With optB88-vdW, we obtain for ordered HgS0.5Se0.5 (space group No. 8) a cell volume per atom of 28.7 A^3/atom. With HSEsol, we obtain for a two-dimensional crystal of GeSSe (same cell size and shape as SnSSe) (remark: doubtful) an ionization energy of 7.18 eV. With PBE+U, we obtain for Ni3LaBaO7 (space group No. 8) an E_form of -1.89 eV atom⁻¹. With DFT (LDA), we obtain for ordered Hg3P0.5As1.5 (space group No. 166) (remark: doubtful: it includes the strain energy of another functional's geometry) an E_form of 0.34 eV atom⁻¹. With DFT-PBE, we obtain for ZnCuO2 (space group No. 115) (remark: without LO-TO splitting) a highest Γ-point phonon frequency of 507 cm-1. Calculations on Cu4SnAs10 (space group R3m) with MACE-MPA-0 (machine-learned potential) yield a C44 of 13.93 GPa. With PET-OMat-S (machine-learned potential), we obtain for AlGaIn2N4 (space group No. 8) (+1.5% uniaxial deformation along [100]) a cell volume per atom of 13.7 A^3/atom. Calculations on GaNiTlF6 (space group No. 163) with PBE+U yield a magnetic moment of 0.00 Bohr magnetons per atom. Calculations on Ir3TiO8 (space group No. 10) with vdW-DF2 yield an E_form of -1.68 eV atom⁻¹. Calculations on ScAuSe2 (space group No. 156) with PET-MAD-S 1.6 (machine-learned potential) yield a cell volume per atom of 26.1 A^3/atom. With PBE+U, we obtain for V2Cs3F9 (space group No. 194) a lattice parameter along the a axis of 6.450 Å and a c of 15.51 Å. Calculations on GaZn2AgO4 (space group No. 10) with DFT (LDA) yield a calculated electronic band gap of 0.68 eV.